formula & system & theory & remark & C 1s XPS binding energy referred to the vacuum level of the surface before adsorption and calibrated to a single measured peak [eV] \\
\hline
amorphous SiO2 with 4.1 OH per nm² & C atom (in a molecule with no bond to the surface; bonded to 2 C; one of 2 alike) of intact adsorbed 3-hexyne, coverage 0.69 per nm² & HSE06 ΔSCF on r2SCAN+rVV10 geometries & its lab check passed, but had no case like this; one small patch, and a learned potential made the glass; the surface is metastable, as it has a lower form & 290.48 \\